At the rev-vdW-DF2 level, cyclo-[CH(SiI)CHCHCHCH] on Si-terminated Mo3Si(110) shows a nearest surface Mo distance from adsorbate Si of 2.43 angstrom, a d_min(Si_ads-Si_surf) of 2.54 angstrom, a nearest surface Mo distance from adsorbate C of 2.20 angstrom, a nearest surface Si distance from adsorbate C of 1.95 angstrom, an intra-adsorbate I–Si bond length of 2.51 angstrom and an intra-adsorbate Si–C bond length of 1.92 angstrom.
According to rev-vdW-DF2, the SiHBr/Mo(321) adsorption system (remark: some starts fell apart, so it may be short-lived) has a nearest surface Mo distance from adsorbate Si of 2.43 angstrom, a nearest surface Mo distance from adsorbate H of 1.94 angstrom, a nearest surface Mo distance from adsorbate Br of 2.78 angstrom, an intra-adsorbate Si–H bond length of 1.66 angstrom and an intra-adsorbate Si–Br bond length of 2.44 angstrom.
At the rev-vdW-DF2 level, SiF2I/MoSi2(10-11) (hexagonal phase, Si termination) shows a nearest surface Mo distance from adsorbate Si of 2.45 angstrom, a d_min(Si_ads-Si_surf) of 2.88 angstrom, a nearest surface Si distance from adsorbate I of 2.70 angstrom, a longest F-Si bond length in the adsorbate of 1.63 angstrom and an intra-adsorbate Si–I bond length of 2.93 angstrom.
According to rev-vdW-DF2, SiClN(CH3)2 adsorbed on Si-terminated Mo5Si3(110) has a nearest surface Mo distance from adsorbate Si of 2.48 angstrom, a longest C-N bond length in the adsorbate of 1.46 angstrom, an intra-adsorbate N–Si bond length of 1.73 angstrom and an intra-adsorbate Si–Cl bond length of 2.12 angstrom.